{"compound": "rhombohedral Co9MoTa2", "space_group": "No. 160", "system": "biaxial ε∥ = +0.8%, (0001) plane", "method": "LDA", "volume per atom [Å³/atom]": 11}
{"compound": "RuNi2Si6", "space_group": "P-3m1", "method": "LDA", "calculated energy band gap [eV]": 0.0}